First-principles data

Within r2SCAN meta-GGA, NdPtSb (P63mc) is found to have a n(Sb 5p) per atom summed over filled states of 3.6 and a Sb 5p-band center vs. EF (occupied states) of -3.59 eV.
Within r2SCAN shifted to the HSE06 gap, orthorhombic Li2PbCuF8 (#65) is found to have an absorption threshold for vertical transitions at α = 1 μm⁻¹ of 4.50 eV, a calculated optical absorption onset relative to Eg of 0.96 eV, an absorption threshold for vertical transitions at α = 10 μm⁻¹ of 4.97 eV, an α_direct at λ = 589 nm of 0.00 per μm and a limiting efficiency of a 0.5-micrometre-thick solar cell based on the direct absorption spectrum of 0.2 %.
orthorhombic LaPdGe2 (#63) was studied in r2SCAN meta-GGA, where its bulk modulus B0 equals 97 GPa.
Within GW (G0W0 from r2SCAN), monoclinic Ag3Fe(AsO4)2 (#12) is found to have a calculated VBM–CBM gap of 2.87 eV.
orthorhombic HfRhPdCu (#47) was studied in r2SCAN meta-GGA, where its D(EF) with spin-orbit interaction equals 0.17 per eV per atom.
cubic PuOs2 (#227) was studied in r2SCAN meta-GGA, where its Bader partial charge averaged over Pu sites equals 1.32 e and its Bader partial charge averaged over Os sites equals -0.66 e.
monoclinic SrMg2Zn2 (#12) was studied in r2SCAN meta-GGA, where its Im ε_inter at ħω = 3 eV equals 6.9 and its Im ε_inter at ħω = 5 eV equals 2.8.
trigonal LaScNi2Ga2 (#164) was studied in r2SCAN meta-GGA, where its unscreened Drude plasma frequency ħω_p equals 3.54 eV, its unscreened plasma energy (minimum over polarisation directions) equals 2.94 eV, its energy of the lowest-lying plasmon equals 13.34 eV, its negative of the ratio of the real to the imaginary part of the permittivity at 633 nm equals 0.27, its solar absorptance at zero transmittance equals 43 % and its visible light transmittance of a 10 nm film equals 35 %.
tetragonal Hf3Mn2Fe (#123) was studied in r2SCAN meta-GGA, where its intraband plasma frequency equals 3.43 eV, its rms band velocity at the Fermi level equals 3.17 ×10⁵ m/s, its ρ0 × λ equals 13.8 ×10⁻¹⁶ Ω m², its ωp,min equals 1.66 eV, its ωp,max equals 4.04 eV and its ρλ along the most favorable axis equals 10.0 ×10⁻¹⁶ Ω m².
Within r2SCAN meta-GGA, orthorhombic Mn2FeAl (#47) is found to have a Bader partial charge averaged over Mn sites of -0.13 e, a Bader partial charge averaged over Fe sites of -0.58 e and a Bader partial charge averaged over Al sites of 0.84 e.
monoclinic USe2Cl2 (#12) was studied in r2SCAN+rVV10, where its occupied Cl 3p band center relative to the valence band maximum equals -3.67 eV.
Within r2SCAN+rVV10, triclinic C15H18N2O2S (#2) is found to have a shortest H–N distance of 1.02 Å, a shortest C–H distance of 1.08 Å, a shortest C–O distance of 1.23 Å, a shortest C–N distance of 1.33 Å, a dNN(C–C) of 1.36 Å and a shortest C–S distance of 1.68 Å.
Within r2SCAN meta-GGA, Nb6SnSb (Amm2) is found to have an Im ε_inter at ħω = 3 eV of 20 and an Im ε_inter at ħω = 5 eV of 13.
orthorhombic Sc2CuZn5 (#63) was studied in r2SCAN meta-GGA, where its Sc 3d partial density of states at the Fermi level per eV per Sc atom equals 1.19, its Cu 3d partial density of states at the Fermi level per eV per Cu atom equals 0.11 and its Zn 3d partial density of states at the Fermi level per eV per Zn atom equals 0.010.
monoclinic Y2Hf2N3 (#12) was studied in r2SCAN meta-GGA, where its single-crystal elastic constant C46 equals 1.9 GPa.
Within r2SCAN meta-GGA, monoclinic Ti2Pd3Au6 (#12) is found to have a shortest Ti–Pd distance of 2.75 Å, a shortest Ti–Au distance of 2.78 Å, a shortest Pd–Au distance of 2.79 Å and a dNN(Au–Au) of 2.80 Å.